DFT results

| Compound | Space group | System | Method | Remark | ²⁷Al isotropic hyperfine coupling constant [MHz] | ²⁷Al anisotropic hyperfine constant b (A∥ = a + 2b) [MHz] |
|---|---|---|---|---|---|---|
| alpha-alumina | R-3c | hydrogen-fluorine pair (H_i–F_O), charge -1, spin 1/2, about C1 symmetry, nucleus: Al with 1 F at 1.82 Å and 5 O at 1.91 to 2.06 Å, 2.66 Å from the atom with the most spin | HSE06 | this charge is never the stable one; the isotropic part lacks core polarization | 422 | 16.3 |